Within r2SCAN, a nanosheet of ReMoS₄ (remark: without LO-TO splitting) is found to have a maximum zone-center phonon frequency (no LO-TO splitting) of 424 cm⁻¹.